When Ta3Mo (Fm-3m) is calculated with the bands' velocities (r²SCAN, with PBEsol's spin-orbit correction), the ħω_p (r2SCAN, incl. any SOC correction) is 8.14 eV. When Rh2TeO6 (Pnnm, orthorhombic) (temperature: 300) is calculated with HSE06, the largest eigenvalue of the κ_l tensor at 300 K (HSE06 + BTE) is 41.72 W/m-K, the directionally averaged lattice thermal conductivity κ_L of the isotopically pure crystal at 300 K from the HSE06 phonon BTE is 32.74 W/m-K, the fraction of the scattering of heat-carrying phonons arising from four-phonon (4ph) processes in an HSE06 Boltzmann transport calculation at 300 K is 13.0 %, the phonon mean-free-path at a normalised accumulated thermal conductivity of 0.5 at 300 K (Peierls–Boltzmann equation, HSE06) is 58.9 nm, the 300 K lattice thermal conductivity (LTC) along a from the Peierls–Boltzmann equation using HSE06 is 25.38 W/m-K and the phononic thermal conductivity κ_ph parallel to the crystallographic b axis at 300 K from the BTE at the HSE06 level is 28.58 W/m-K.